r2SCAN shifted to the HSE06 gap gives Hf2 O5 Se2 Y2 (I4/mmm, tetragonal) a direct-transition absorption onset at α = 1 × 10⁴ cm⁻¹ of 3.11 eV, a theoretical offset of the absorption onset above the band gap of 0.03 eV, a direct-transition absorption onset at α = 10 × 10⁴ cm⁻¹ of 4.26 eV, a direct optical absorption coefficient α at λ = 589 nm of 0.00 per μm and a limiting efficiency of a 0.5-micrometre-thick solar cell based on the direct absorption spectrum of 2.8 %.